r²SCAN predicts that an In atom (bonded to 5 O; 2.84 Å from the defect) at an O vacancy holding two H (charge +2; as one H on metal and a hydroxyl; the missing O was bonded to 3 In and 1 Ga; nearest metals Ga at 1.9 Å, In at 2.3 Å, In at 2.4 Å, In at 2.6 Å and In at 3.5 Å) in low-density a-InGaZnO4 model with ρ = 5.53 g·cm⁻³ (remark: such values missed their lab check, which had only other elements; a learned potential made the glass; includes a lasting rearrangement of the glass) has an indium-115 quadrupolar coupling C_Q of 109 MHz and an electric field gradient asymmetry parameter of 0.88.